DFT results

Ti(CH3)CpCl2 adsorbed on Al-terminated Al3Ti(110) by rev-vdW-DF2 -> r(Ti–H) within the adsorbate 2.15 Å, maximum Ti-Cl bond length within the adsorbate 2.45 Å